[PBE+D3(BJ)] Cl4MgZn (P2/m), 2D form, 2 ML: mean nearest-neighbor separation = 2.480 Å, height difference Δz between the highest and lowest atoms = 8.659 Å, mean interlayer distance = 5.882 Å